[transition-state theory on r2SCAN+rVV10] single Ir adatom on the Ir_0.75Si_0.25 surface alloy on Ir(111) (alloyed in the top layer only) (remark: not checked against measurements; probably depends on the cell's size; the program warned about an electronic state; the added element's arrangement is assumed; the prefactor is assumed, and may be tenfold off): rate per path of exchange with a surface atom (25 °C) = 1.5e+08 s⁻¹, rate per path of exchange with a surface atom (100 °C) = 1.6e+09 s⁻¹, rate per path of exchange with a surface atom (250 °C) = 2.6e+10 s⁻¹, rate per path of exchange with a surface atom (400 °C) = 1.3e+11 s⁻¹
[transition-state theory on r2SCAN+rVV10] Cu adatom on Cu(110), 3% biaxial tension (remark: not checked against measurements; the prefactor is assumed, and may be tenfold off): rate per path of exchange with a surface atom (25 °C) = 410000 s⁻¹, rate per path of exchange with a surface atom (100 °C) = 9.3e+06 s⁻¹, rate per path of exchange with a surface atom (250 °C) = 3.2e+08 s⁻¹, rate per path of exchange with a surface atom (400 °C) = 2.3e+09 s⁻¹
[transition-state theory on RPBE with r2SCAN+rVV10's prefactor] isolated Cu adatom on W(110) with 25% Ag in the top layer (remark: not checked against measurements; the added element's arrangement is assumed; the prefactor is assumed, and may be tenfold off): rate per path of exchange with a surface atom (25 °C) = 300000 s⁻¹, rate per path of exchange with a surface atom (100 °C) = 7.1e+06 s⁻¹, rate per path of exchange with a surface atom (250 °C) = 2.6e+08 s⁻¹, rate per path of exchange with a surface atom (400 °C) = 2e+09 s⁻¹
[transition-state theory on r2SCAN+rVV10] isolated Cu adatom on Mo(110) with 25% Pt in the top layer (remark: not checked against measurements; the added element's arrangement is assumed; the prefactor is assumed, and may be tenfold off): rate per path of exchange with a surface atom (25 °C) = 0.0070 s⁻¹, rate per path of exchange with a surface atom (100 °C) = 6.0 s⁻¹, rate per path of exchange with a surface atom (250 °C) = 13000 s⁻¹, rate per path of exchange with a surface atom (400 °C) = 930000 s⁻¹
[transition-state theory on RPBE] one adsorbed W atom on an Al(111) substrate (remark: the same calculation in r2SCAN+rVV10 missed its lab check on barriers; functionals disagree on its spin; the prefactor is assumed, and may be tenfold off; only a scale, as the barrier is under 3 kT): rate per path of exchange with a surface atom (25 °C) = 3.4e+11 s⁻¹, rate per path of exchange with a surface atom (100 °C) = 7.5e+11 s⁻¹, rate per path of exchange with a surface atom (250 °C) = 2.1e+12 s⁻¹, rate per path of exchange with a surface atom (400 °C) = 3.8e+12 s⁻¹
[transition-state theory on PBEsol with r2SCAN+rVV10's prefactor] isolated W adatom on Ta(110) with 25% Sn in the top layer (remark: not checked against measurements; the added element's arrangement is assumed; the prefactor is assumed, and may be tenfold off): rate per path of exchange with a surface atom (25 °C) = 0.0011 s⁻¹, rate per path of exchange with a surface atom (100 °C) = 1.6 s⁻¹, rate per path of exchange with a surface atom (250 °C) = 5900 s⁻¹, rate per path of exchange with a surface atom (400 °C) = 570000 s⁻¹
[transition-state theory on r2SCAN+rVV10] adsorbed Cu monomer on two Cu monolayers grown pseudomorphically on Ru(0001) (remark: not checked against measurements; the added element's arrangement is assumed; the prefactor is assumed, and may be tenfold off): rate per path of exchange with a surface atom (25 °C) = 300000 s⁻¹, rate per path of exchange with a surface atom (100 °C) = 7.3e+06 s⁻¹, rate per path of exchange with a surface atom (250 °C) = 2.7e+08 s⁻¹, rate per path of exchange with a surface atom (400 °C) = 2e+09 s⁻¹
[transition-state theory on RPBE] isolated Ru adatom on Co(0001) with 25% Zr in the top layer (remark: not checked against measurements; the added element's arrangement is assumed; the prefactor is assumed, and may be tenfold off): rate per path of exchange with a surface atom (25 °C) = 3.6e-07 s⁻¹, rate per path of exchange with a surface atom (100 °C) = 0.0026 s⁻¹, rate per path of exchange with a surface atom (250 °C) = 65 s⁻¹, rate per path of exchange with a surface atom (400 °C) = 18000 s⁻¹